{"formula": "InMnKAs2", "sg": "No. 156", "xc": "r2SCAN meta-GGA", "total magnetic moment per atom [μB per atom]": 0.00}
{"formula": "wurtzite GeSi", "xc": "HSE06+D3", "total magnetic moment per atom [μB per atom]": 0.00}
{"formula": "AuLi3O2", "sg": "No. 69", "xc": "r2SCAN meta-GGA", "total magnetic moment per atom [μB per atom]": 0.00}
{"formula": "Nb2BAs", "sg": "P-6m2", "xc": "r2SCAN meta-GGA", "total magnetic moment per atom [μB per atom]": 0.00}
{"formula": "Au2Al", "sg": "Pnma", "xc": "r2SCAN meta-GGA", "total magnetic moment per atom [μB per atom]": 0.00}
{"formula": "HgIn", "sg": "P4/mmm", "xc": "DFT (PBE)", "total magnetic moment per atom [μB per atom]": 0.00}
{"formula": "AlPdBa", "sg": "No. 198", "xc": "DFT (PBEsol)", "total magnetic moment per atom [μB per atom]": 0.00}
{"formula": "ZnSeO4", "sg": "Pnma", "xc": "r2SCAN+rVV10", "total magnetic moment per atom [μB per atom]": 0.00}